We ran HSE06 hybrid DFT on the neutral Hf vacancy (site 1 of 2) in C3Hf4N3Nb2 in P2/m (24-atom simulation cell) and found that its density of states within about 0.4 eV of the Fermi energy is 0.222 states/eV per atom. We ran N12 on the neutral Si vacancy (site 1 of 3) in AlNi3Si4Y2 in P-4m2 (30-atom simulation cell, with respect to the elemental phases) (remark: doubtful: it includes the strain energy of another functional's geometry) and found that its formation enthalpy is 2.93 eV.